With optB88-vdW//rev-vdW-DF2, we obtain for SiH3I(a) → SiH3(a) + I(a) on the Si-terminated (10-12) face of NbSi2 (remark: not checked against measurements) a ΔEr (each adsorbed species calculated separately) of -1.35 eV. Calculations on Ga0.75Sc0.25N (wurtzite), Lu content 2.08% of cation sites (0 GPa, Ga35Sc12LuN48 quasirandom supercell, single configuration) with DFT-LDA (remark: the same calculation in r2SCAN+rVV10 missed its lab check) yield an ε∞ perpendicular to c of 6.09 and an ε∞ (E ∥ c) of 6.26. Calculations on Pca2_1 ZrO2:Al with 6.25% Al on the cation sublattice and 1.56% compensating plus 1.56% uncompensated V_O on the O sublattice (0 GPa, Zr30Al2O62 quasirandom supercell, single configuration) with HSE06 on r2SCAN+rVV10 geometries (remark: not checked against measurements) yield a computed E_gap (counting any defect levels) of 2.10 eV. With rev-vdW-DF2, we obtain for MoO2Cl2 adsorbed on W(110)-(2×1)-O with 0.5 ML O in threefold hollows (0.88 intact molecules per nm²) (remark: not checked against measurements; partly dissociated, with a bond stretched by over 18%; at best metastable, as a reacted form is lower in r2SCAN+rVV10) a binding energy to the surface (negative if bound) of -1.98 eV. Calculations on the reaction RuCp2 → C10H9Ru* + H* (by C-H scission; RuCp2 = bis(cyclopentadienyl)ruthenium) at a full inhibitor layer of acetylacetone (enol) (bound by Hacac → C5H7O2* + ½ H2; 2.7 per nm²), less one molecule per cell, on clean copper (111) surface (A = 1.48 nm², P = 10 Pa) with transition-state theory on r2SCAN+rVV10 (remark: not checked against measurements; the inhibitors move aside, over an unknown barrier; with estimated vibrations) yield an Arrhenius activation energy of the reaction from the adsorbed state at 250 °C of 1.19 eV, a log10 of the pre-exponential factor for the reaction from the adsorbed state in s⁻¹ at 250 °C of 12.7, a log10 of the surface reaction rate constant relative to the adsorbed state, k in s⁻¹, T = 250 °C of 1.2, a log10 of the rate constant of the reverse reaction in s⁻¹ at 250 °C of 3.6 and a log10 of the reaction probability at 250 °C of -6.3. Calculations on an intermediate of the gas-phase reaction RuCp2 + Si(OH)3(Si(OH)3) → Ru(Si(OH)3)Cp + Si(OH)3(cyclo[CHCHCHCHCH]) (singlet, whose only reacting bonds are the old Ru-C and the new Ru-Si; second reactant: a molecular model of an oxygen vacancy, which is an Si-Si bond; surface modeled: silica) with ωB97M-V//ωB97X-D3(BJ) (remark: not checked against measurements) yield an enthalpy relative to the separated reactants at 298 K of 5.3 kJ mol⁻¹. With r2SCAN+rVV10, we obtain for MoCl5 adsorbed on a full inhibitor layer of thiophene (bound by thiophene → C4H3S* + ½ H2; 3.9 per nm²) on clean TiN(100) surface (supercell area of 1.78 nm²) a minimum Mo(molecule)–S(inhibitor) distance of 2.60 angstrom, a nearest-neighbour distance from the molecule's Cl to surface Ti of 2.40 angstrom, a height of the precursor's Mo relative to the undisturbed layer's topmost non-H atom of -0.5 angstrom and a net Bader charge of the adsorbed molecule of -1.29 e. Calculations on an In atom (bonded to 5 O; 3.97 Å from the defect) at interstitial H (charge -1; as H on metal; nearest metals Ga at 1.6 Å, Ga at 2.4 Å, Ga at 2.7 Å, Ga at 2.8 Å and Zn at 3.4 Å) in amorphous indium gallium zinc oxide with an atomic ratio of In:Ga:Zn = 1:2:1 with r2SCAN meta-GGA (remark: such values missed their lab check, which had only other elements; a learned potential made the glass; usually not the lowest form at this charge) yield a ¹¹⁵In quadrupolar coupling constant C_Q of -287 MHz and a quadrupolar asymmetry parameter ηQ of 0.46.